{"formula": "amorphous oxide with a metal composition of In:Ga:Zn = 2:1:2", "case": "Zn atom (bonded to 5 O at 1.96 to 2.29 Å), quenched sample no. 1, free of defects", "xc": "HSE06 on r²SCAN geometries", "remark": "such values missed their lab check; a learned potential made the glass", "QCC C_Q for Zn-67 [MHz]": -26.3}
{"formula": "cubic Al3Sc", "sg": "Pm-3m", "case": "Si at the Al position (Si(Al))", "xc": "PBEsol + defect scattering theory", "remark": "not checked against measurements", "specific residual resistivity (dilute limit) [μΩ cm per at.%]": 1.46}
{"formula": "MoP", "sg": "P-6m2", "case": "WC-type structure, in tension along [2-1-10], other stresses relaxed", "xc": "DFT-r2SCAN", "lowest vibrational frequency of a small supercell strained 12.5% in tension (rigid translations removed, imaginary shown as negative) [THz]": 2.84}
{"formula": "gas-phase dissociative electron attachment e⁻ + CrMe2 → CrMe + CH3⁻", "xc": "CCSD(T)//ωB97X-D3(BJ)", "remark": "not checked against measurements", "thermochemical threshold at 0 K [eV]": 2.04}